{"formula": "HF-induced splitting of GeCl(OH)₂-OGeH₃ (GeO₂ model cluster) at its Ge–O bond with H₃O⁺ as co-reactant under aqueous conditions", "case": "3 further explicit waters, etchant at 1 mol/L, its parts already together, associative path", "xc": "ωB97M-V/SMD//B3LYP-D4", "remark": "this method missed its lab check", "free energy of the pre-reaction complex with respect to the isolated reactants at 25 °C [kJ/mol]": 26.5, "Gibbs energy of activation for TS1 measured from the separated reactants (Ge-F formation and H transfer, 25 °C) [kJ/mol]": 37.6, "ΔG(INT1, adduct) at 25 °C relative to separated reactants [kJ/mol]": 20.5, "ΔG of the second intermediate vs. separated reactants (adduct, 25 °C) [kJ/mol]": -1.8, "TS3 free energy vs. free reactants (Ge-O bond rupture, 25 °C) [kJ/mol]": 24.0, "Gibbs free energy of the product complex relative to the separated reactants at 25 °C [kJ/mol]": 13.8}
{"formula": "OH⁻-induced rupture of the Si–C bond of SiF₃-CH(SiH₃)₂ (a molecular model of SiC or SiCO) in aqueous media", "case": "3 further explicit waters, etchant at 1 mol/L, associative path", "xc": "DLPNO-CCSD(T)/CBS//B3LYP-D4 plus ωB97M-V/SMD solvation", "remark": "this method missed its lab check", "free energy of the pre-reaction complex with respect to the isolated reactants at 25 °C [kJ/mol]": 35.5, "ΔG(INT1, adduct) at 25 °C relative to separated reactants [kJ/mol]": -58.6, "Gibbs energy of the second transition state relative to the separated reactants (Si-C breaks, 25 °C) [kJ/mol]": 66.4, "relative free energy of the bond-cleaved second intermediate bearing a new group on its center (25 °C, sum of isolated reactants set to zero) [kJ/mol]": 47.5, "Gibbs free energy of the product complex relative to the separated reactants at 25 °C [kJ/mol]": -142.7}
{"formula": "Ge–Si bond cleavage in GeH₂(SiH₃)-SiH₃ (a cluster model of SiGe) by NH₂O⁻ in aqueous solution", "case": "3 further explicit waters, etchant at 1 mol/L, direct path with no adduct", "xc": "LC-ωPBE-D3(BJ)/SMD//B3LYP-D4", "remark": "this method missed its lab check", "free energy of the pre-reaction complex with respect to the isolated reactants at 25 °C [kJ/mol]": 29.8, "Gibbs energy with respect to the infinitely separated reactants of the intermediate with the bond cleaved and a new group attached to the centre at 25 °C [kJ/mol]": 117.5, "ΔG(TS2, Ge–O formation + H transfer) vs. separated reactants at 25 °C [kJ/mol]": 141.0, "Gibbs free energy of the product complex relative to the separated reactants at 25 °C [kJ/mol]": 37.2}
{"formula": "the aqueous cleavage of the Si-O bond of SiF3-OSiH3 (a cluster model of SiO2) by NH2O⁻", "case": "3 further explicit waters, etchant at 1 mol/L, associative path", "xc": "LC-ωPBE-D3(BJ)/SMD//B3LYP-D4", "remark": "this method missed its lab check", "free energy of the pre-reaction complex with respect to the isolated reactants at 25 °C [kJ/mol]": 48.1, "ΔG(INT1, adduct) at 25 °C relative to separated reactants [kJ/mol]": -48.3, "ΔG(TS2, Si–O formation + H transfer) vs. separated reactants at 25 °C [kJ/mol]": -27.1, "ΔG of the second intermediate vs. separated reactants (adduct, 25 °C) [kJ/mol]": -89.6, "TS3 free energy vs. free reactants (Si-N bond rupture, 25 °C) [kJ/mol]": -53.1, "Int3 adduct free energy vs. free reactants (25 °C) [kJ/mol]": -84.6}
{"formula": "the aqueous cleavage of the Ge-O bond of GeH3-OH by HCl", "case": "3 further explicit waters, etchant at 1 mol/L, its parts already together, associative path", "xc": "DLPNO-CCSD(T)/CBS//B3LYP-D4 plus ωB97M-V/SMD solvation", "remark": "this method missed its lab check", "free energy of the pre-reaction complex with respect to the isolated reactants at 25 °C [kJ/mol]": 8.0, "first transition-state Gibbs energy referenced to infinitely separated reactants (germanium–chlorine bond formation and 2 hydrogen transfers, 25 °C) [kJ/mol]": 32.1, "free energy ΔG of the reaction intermediate referenced to infinitely separated reactants (adduct, 25 °C) [kJ/mol]": -5.4, "Gibbs free energy of the product complex relative to the separated reactants at 25 °C [kJ/mol]": -9.5}
{"formula": "the aqueous cleavage of the Si-N bond of Si(NH2)2F-NHSiH3 (a cluster model of silicon nitride) by OH⁻", "case": "1 further explicit water, etchant at 1 mol/L, associative path", "xc": "PBE0-D3(BJ)/SMD//B3LYP-D4", "remark": "this method missed its lab check; with so few waters the separated reactants lie too high, so the etchant seems too reactive", "free energy of the pre-reaction complex with respect to the isolated reactants at 25 °C [kJ/mol]": 15.9, "ΔG‡(TS1) vs. separated reactants (Si–O formation, 25 °C) [kJ/mol]": 42.8, "ΔG(INT1, adduct) at 25 °C relative to separated reactants [kJ/mol]": -19.2, "ΔG of the second intermediate vs. separated reactants (adduct, 25 °C) [kJ/mol]": 19.2, "Gibbs free energy of the product complex relative to the separated reactants at 25 °C [kJ/mol]": -38.5}
{"formula": "HF-induced Si–H bond breaking in the SiGe model cluster Si(GeH₃)₂(OH)–H in water", "case": "3 further explicit waters, etchant at 1 mol/L, associative path", "xc": "r²SCAN-D4/SMD//B3LYP-D4", "remark": "this method missed its lab check", "free energy of the pre-reaction complex with respect to the isolated reactants at 25 °C [kJ/mol]": 12.4, "first transition-state Gibbs energy referenced to infinitely separated reactants (silicon–fluorine bond formation and 2 hydrogen transfers, 25 °C) [kJ/mol]": 50.3, "free energy ΔG of the reaction intermediate referenced to infinitely separated reactants (adduct, 25 °C) [kJ/mol]": 47.6, "free energy of the second transition state (Si–H bond breaking and hydrogen transfer) with respect to the isolated reactants at 25 °C [kJ/mol]": 51.4, "Gibbs free energy of the product complex relative to the separated reactants at 25 °C [kJ/mol]": -72.1}
{"formula": "hydrolysis of the Si-H bond of Si(GeH₃)(SiH₃)(OH)-H (SiGe cluster model) in water", "case": "3 further explicit waters, in pure water, direct path with no adduct", "xc": "r²SCAN-D4/SMD//B3LYP-D4", "remark": "this method missed its lab check", "free energy of the pre-reaction complex with respect to the isolated reactants at 25 °C [kJ/mol]": 10.2, "Gibbs free energy of activation for Si–O bond formation, Si–H bond cleavage and 3 H transfers at 25 °C relative to the separated reactants [kJ/mol]": 86.8, "Gibbs free energy of the product complex relative to the separated reactants at 25 °C [kJ/mol]": -65.7}